first intermediate in the aqueous cleavage of the In-O bond of In(OH)2(H2O)-OSi(OH)3 (a cluster model of a silicate of In) by H2O2 (keeping its O-O bond), 3 further explicit waters, etchant at 1 mol/L, a path on which the metal first binds the new group; at this point: with the bond whole and a new group other than water on the metal | ωB97M-V/SMD//B3LYP-D4 | Wiberg bond order between the central In and the leaving O 0.40 | q_IAO(central In) 1.56 e | leaving O atom charge (IAO) -1.05 e